Simulation summary

Formula	Space group	Theory	Real permittivity ε′ at 633 nm	ε$_{2}$ at 633 nm
1T-NbSe$_{2}$	P$\bar{3}$m1	r2SCAN+rVV10	0.33	4.9
V$_{2}$InC	R$\bar{3}$m	r²SCAN	7.0	24
La$_{8}$NiSn$_{2}$	C2/m	r²SCAN	-2.0	21
Mg$_{2}$Rh$_{5}$PtB$_{2}$	P4/mbm	r²SCAN	-3.7	23
ordered Hf$_{0.75}$Zr$_{0.25}$N	P6$_{3}$/mmc	r²SCAN	-14	11
Ti$_{4}$C$_{3}$P	P6$_{3}$/mmc	r²SCAN	5.4	17
TaNiRhIr	Pmmm	r²SCAN	20	36
Eu$_{3}$TaAs$_{3}$O	Pnma	r2SCAN+rVV10	8.6	5.8
BaCaSn3	Cmce	r²SCAN	8.7	23
TiCoCu	Cmcm	r²SCAN	-0.18	28
LiSn$_{3}$I$_{8}$	R$\bar{3}$m	r2SCAN+rVV10	6.7	1.1
Ir$_{3}$B$_{2}$	Fdd2	r²SCAN	-0.54	22
Ca$_{4}$Zn$_{3}$Sn	R$\bar{3}$m	r²SCAN	-5.9	13
Pd$_{3}$Pt$_{2}$Al	Cmmm	r²SCAN	-13	21
CaBi$_{2}$O$_{5}$	Cmcm	r²SCAN	2.3	0.35
La2NiRhSn4	Amm2	r²SCAN	1.3	16
Ni3Te2	Ibam	r²SCAN	-6.0	16
Zr$_{6}$Bi$_{2}$Te	Amm2	r²SCAN	-1.1	26
La$_{2}$InAl$_{2}$	P4/mbm	r²SCAN	-5.5	27
BaPd3S4	Pm-3n	r²SCAN	6.3	11
LaYMg$_{6}$	P$\bar{6}$m2	r²SCAN	-11	20
Y$_{4}$Sb$_{2}$PTe	P2/m	r2SCAN+rVV10	8.6	8.5
CaMgAuAl	Amm2	r²SCAN	-1.3	18
ScPtAg$_{2}$	I4/mmm	r²SCAN	9.6	21